HSE06 run on PtS2, Al substituting for Pt in a sheet, 25% Al finished: electron work function = 6.90 eV
RPBE run on yttrium nickel borocarbide [I4/mmm, No. 139], (100) face, film thickness 7.1 Å finished: electron work function = 3.64 eV
PBE run on CoFeN [Pmn2_1, No. 31], (100) face, film thickness 5.6 Å finished: electron work function = 4.60 eV
PBEsol run on TaSiAs [P4/nmm, No. 129], (100) face, film thickness 8.7 Å finished: electron work function = 4.64 eV
PBE run on calcium diazenide [I4/mmm, No. 139], (100) face, film thickness 3.6 Å finished: electron work function = 2.85 eV
PBE run on Cu5Ni2 [R-3m, No. 166], (11-20) face, film thickness 3.8 Å finished: electron work function = 4.44 eV
PBE+D3(BJ) run on CuSnO2 [P4mm, No. 99], isolated sheet, number of layers: 4 (remark: doubtful) finished: electron work function = 5.14 eV
PBE run on Al2Ti4CN [P-3m1, No. 164], (10-10) face, film thickness 10.5 Å finished: electron work function = 3.77 eV